Within r2SCAN, the 151Eu Mössbauer spectrum of EuSnF7 in P21 is found to have a Eu IS vs. EuF3 of 1.8 mm/s.
tetragonal ordered LiTa0.5Nb0.5IrAl in P-4m2 was studied in r2SCAN, where its electron occupation of the 3p subshell per aluminum atom equals 2.6 and its Al 3p-band center vs. VBM (occupied states) equals -3.01 eV.